| Crystal | Space group | Functional | Average N-site bond length (first coordination sphere) [angstrom] |
|---|---|---|---|
| GaAlB2N4 | Cm | DFT-r2SCAN | 1.630 |
| monoclinic AlB$_3$N$_3$As | #6 | DFT-r2SCAN | 1.755 |